crystal	space group	case	theory	remark	surface energy [J/m2]
bcc SF6	Im-3m, no. 229	(321) slab	r2SCAN+rVV10	perhaps lowered by a distortion	0.05